Calculated properties

* F on O's site in amorphous InGaZnO4 of low density (5.24 g/cm³), at an O site originally bonded to Ga at 1.84 Å, Ga at 1.84 Å, Zn at 2.04 Å: HISS (remark: a learned potential made the glass; not checked against measurements; one site in one model) O vacancy filling energy relative to ½F$_{2}$ (q = 0 empty, q = +1 filled, E$_{F}$ at the CBM, negative if exothermic) -3.78 eV, O vacancy filling energy relative to ½F$_{2}$ (q = +2 empty, q = +1 filled, E$_{F}$ at the CBM, negative if exothermic) -5.26 eV
* substitutional N on the O site in amorphous In-Ga-O (In:Ga = 1:2), in place of an O atom that had three Ga nearest neighbors at 1.88, 1.91 and 1.95 Å: HSE06 (relaxed in HSE06) (remark: a learned potential made the glass; not checked against measurements, and a related check on crystals missed; one site in one model) O vacancy filling energy relative to ½N$_{2}$ (q = 0 empty, q = -1 filled, E$_{F}$ at the CBM, negative if exothermic) -0.92 eV, O vacancy filling energy relative to ½N$_{2}$ (q = +2 empty, q = -1 filled, E$_{F}$ at the CBM, negative if exothermic) -1.14 eV
* fluorine incorporated in place of oxygen in an amorphous oxide of In, Ga and Zn in the atomic ratio 3:2:1, on a host O site, original nearest neighbours Ga (1.86 Å), Ga (1.95 Å) and In (2.15 Å): HSE06 (relaxed in HSE06) (remark: a learned potential made the glass; not checked against measurements; one site in one model; includes a lasting rearrangement of the glass) O vacancy filling energy relative to ½F$_{2}$ (q = 0 empty, q = +1 filled, E$_{F}$ at the CBM, negative if exothermic) -5.02 eV, O vacancy filling energy relative to ½F$_{2}$ (q = +2 empty, q = +1 filled, E$_{F}$ at the CBM, negative if exothermic) -4.50 eV